Task: estimate the BEEF-vdW result for Ta₇Ni (space group I4/mmm).
Answer: reflectance at 589 nm 63.29 %, n(589 nm) 2.808, 589 nm extinction coefficient 4.013, n(193 nm) 1.241 and 193 nm extinction coefficient 2.872

Task: estimate the SOGGA result for kesterite CdCu₂GeSe₄ (space group I4̄) (lattice parameters set to MgCu₂GeSe₄ values).
Answer: reflectance at 589 nm 26.59 %, n(589 nm) 2.877, 589 nm extinction coefficient 0.803, n(193 nm) 1.957 and 193 nm extinction coefficient 2.064

Task: estimate the DFT-LDA result for HgMgSe2 (space group Pmmn).
Answer: reflectance at 589 nm 38.73 %, n(193 nm) 1.878 and 193 nm extinction coefficient 1.624

Q: What does DFT (PBEsol) give for β′-TaRu (under biaxial strain of -1% in the (100) plane)?
A: The reflectance at 589 nm is 49.99 %, the n(589 nm) is 3.847, the 589 nm extinction coefficient is 2.697, the n(193 nm) is 1.296 and the 193 nm extinction coefficient is 2.947.

Q: What does DFT-LDA give for Ti₂Ni₂In (space group P4/mbm)?
A: The reflectance at 589 nm is 58.52 %, the n(589 nm) is 3.514, the 589 nm extinction coefficient is 3.676, the n(193 nm) is 1.364 and the 193 nm extinction coefficient is 2.232.

Task: estimate the r2SCAN meta-GGA result for Fe₄Co₃NiB₄ (space group Amm2) (remark: doubtful: two programs disagree under PBEsol).
Answer: reflectance at 589 nm 54.42 %, 589 nm extinction coefficient 3.236 and 193 nm extinction coefficient 1.965

Q: What does r²SCAN+rVV10 give for WTe₂ (space group Cmce) (lattice parameters set to MnTe₂ values)?
A: The reflectance at 589 nm is 32.14 %, the n(589 nm) is 2.252, the 589 nm extinction coefficient is 1.643, the n(193 nm) is 1.797 and the 193 nm extinction coefficient is 2.016.

Task: estimate the r2SCAN meta-GGA result for Au₆ZnGa (space group Fmmm).
Answer: reflectance at 589 nm 77.03 %, n(589 nm) 1.093, 589 nm extinction coefficient 3.828, n(193 nm) 1.600 and 193 nm extinction coefficient 1.549

Task: estimate the AM05 result for cubic inverse perovskite Ca₃GeO (pressurized to 4 GPa).
Answer: reflectance at 589 nm 37.56 %, n(589 nm) 3.284, 589 nm extinction coefficient 1.639, n(193 nm) 1.186 and 193 nm extinction coefficient 1.451

Task: estimate the DFT (PBEsol) result for Mn₇Ru (space group I4/mmm) (lattice parameters set to V₇Ru values).
Answer: reflectance at 589 nm 65.37 %, n(589 nm) 4.066, 589 nm extinction coefficient 4.615, n(193 nm) 1.014 and 193 nm extinction coefficient 2.297

Task: estimate the DFT (PBEsol) result for Mn₄Pt₅Ni (space group P4/mmm) (pressurized to 1.5 GPa) (remark: doubtful).
Answer: reflectance at 589 nm 58.60 %, n(589 nm) 2.915, 589 nm extinction coefficient 3.583, n(193 nm) 1.479 and 193 nm extinction coefficient 1.900

Q: What does r2SCAN meta-GGA give for AgCu₂O₄ (space group Imma) (-1.5% equibiaxial strain in (010), other strain components zero)?
A: The reflectance at 589 nm is 36.26 %, the n(589 nm) is 2.870, the 589 nm extinction coefficient is 1.742, the n(193 nm) is 1.704 and the 193 nm extinction coefficient is 1.063.

Q: What does r2SCAN meta-GGA give for Sr2InAg4Ga3 (space group P-4m2) (remark: doubtful)?
A: The reflectance at 589 nm is 76.78 % and the 589 nm extinction coefficient is 4.149.

Q: What does r2SCAN meta-GGA give for TiAg₆Al (space group Pmm2)?
A: The reflectance at 589 nm is 62.39 %, the n(589 nm) is 3.373, the 589 nm extinction coefficient is 4.093, the n(193 nm) is 1.115 and the 193 nm extinction coefficient is 1.722.

Task: estimate the r2SCAN meta-GGA result for V₅Ru₄Co (space group P4/mmm).
Answer: reflectance at 589 nm 57.77 %, n(589 nm) 4.558, 589 nm extinction coefficient 3.505, n(193 nm) 0.821 and 193 nm extinction coefficient 2.767

Task: estimate the r2SCAN meta-GGA result for TiAsTe₄ (space group P2/m).
Answer: reflectance at 589 nm 38.56 %, n(589 nm) 2.990, 589 nm extinction coefficient 1.883, n(193 nm) 1.037 and 193 nm extinction coefficient 1.140

Q: What does G0W0+BSE give for Li₂BaSiO₄ (space group I4̄2m)?
A: The reflectance at 589 nm is 8.065 % and the n(589 nm) is 1.793.

Task: estimate the DFT (PBEsol) result for Co3Ag4Cu (space group P2/m).
Answer: reflectance at 589 nm 60.91 %, n(589 nm) 2.247, 589 nm extinction coefficient 3.529, n(193 nm) 1.174 and 193 nm extinction coefficient 1.544

Q: What does r2SCAN meta-GGA give for Sr₄Zr₄O₁₁ (space group Amm2)?
A: The reflectance at 589 nm is 13.71 %, the n(589 nm) is 2.119, the 589 nm extinction coefficient is 0.309, the n(193 nm) is 2.259 and the 193 nm extinction coefficient is 1.139.

Q: What does r2SCAN meta-GGA give for Pb₂TcO₄ (space group I4/mmm)?
A: The reflectance at 589 nm is 26.88 %, the n(589 nm) is 2.912, the 589 nm extinction coefficient is 0.791, the n(193 nm) is 2.020 and the 193 nm extinction coefficient is 1.927.

Task: estimate the DFT (PBEsol) result for VCr2 (space group P21/m) (on the lattice of VMo2).
Answer: reflectance at 589 nm 64.25 %, n(589 nm) 4.461, 589 nm extinction coefficient 4.482, n(193 nm) 0.678 and 193 nm extinction coefficient 2.432

Task: estimate the DFT (PBEsol) result for YAsTe (space group Pnma) (+3% shear strain between [001] and [100]) (remark: doubtful).
Answer: reflectance at 589 nm 35.53 % and 589 nm extinction coefficient 1.672

Q: What does rev-vdW-DF2 give for MoSnS2Te2 (space group P-3m1)?
A: The reflectance at 589 nm is 61.68 %, the n(589 nm) is 2.699, the 589 nm extinction coefficient is 3.806, the n(193 nm) is 0.988 and the 193 nm extinction coefficient is 1.908.

Q: What does DFT (PBEsol) give for Ni₃Tl₂Se₂ (space group R3̄m)?
A: The reflectance at 589 nm is 46.30 %, the n(589 nm) is 3.228, the 589 nm extinction coefficient is 2.483, the n(193 nm) is 1.286 and the 193 nm extinction coefficient is 2.241.